With r2SCAN, we obtain for monoclinic KZnVO4 (space group Cc) a computed min. direct gap of 3.94 eV.

Calculations on rhombohedral BaMgSe2 (space group R-3m) with HSE06 yield a computed min. direct gap of 2.96 eV.